Calculated properties

With CCSD(T)//PBE0-D3(BJ), we obtain for the gas-phase reaction AlH2(iPr-amd) → AlH(CH3CH(CH3)NC(CH2)NCH(CH3)CH3) + H2 (iPr-amd: N,N'-diisopropylacetamidinate) (remark: the same calculation in ωB97M-V missed its lab check on main-group barriers) a ΔH‡_298 (single step) of 214.8 kJ/mol. Calculations on the gas-phase proton-transfer reaction SiHCl3 + CH3OH → SiHCl2OCH3 + HCl with PBE0-D3(BJ)//ωB97X-D3(BJ) (remark: the same calculation in ωB97M-V missed its lab check on activation energies) yield an enthalpic barrier at 298 K from infinitely separated reactants along the singlet reaction path of 43.8 kJ/mol.